First-principles data

Calculations on O4TaTi in No. 13 with HSE06 hybrid DFT (remark: doubtful) yield a calculated energy band gap of 1.59 eV. With LDA+U+SOC, we obtain for the (10-10) surface of AgDySn in No. 186 (4.1 Å thick layer) a calculated energy band gap of 0.00 eV. Calculations on the (101) surface of Al4Fe5W in No. 123 (5.6 Å thick layer) with HSE06 hybrid DFT yield a calculated energy band gap of 0.00 eV. Calculations on silicon monoselenide (SiSe) in No. 36 with HSE06 hybrid DFT yield a calculated energy band gap of 1.05 eV. With DFT-LDA, we obtain for a (010)-oriented slab of Al2GaRhSc3Sn2 (t_film ≈ 12 Å, surface ∥ parent {10-10}_hex) a calculated energy band gap of 0.00 eV. With DFT (PBEsol), we obtain for IrO4Ti in No. 109 a calculated energy band gap of 0.00 eV. Calculations on Nb4B2SnSe in Amm2 with r2SCAN meta-GGA yield a calculated energy band gap of 0.00 eV. Calculations on Ag4AlCdIn2La2 in No. 99 with vdW-DF3-opt1 yield a calculated energy band gap of 0.00 eV. With DFT (PBEsol), we obtain for the (11-20) surface of Ge3SeTe2 in No. 156 (8.2 Å thick layer) a calculated energy band gap of 0.54 eV. With HSE12s, we obtain for the (001) surface of CuScSe2 in No. 12 (11.7 Å thick layer) a calculated energy band gap of 1.90 eV. With HISS, we obtain for the (11-20) surface of O3-sodium titanium disulfide (13.9 Å thick layer) a calculated energy band gap of 0.00 eV. With N12-SX, we obtain for the (100) surface of CsAlH2 in Cmcm (8.9 Å film) a calculated energy band gap of 0.53 eV.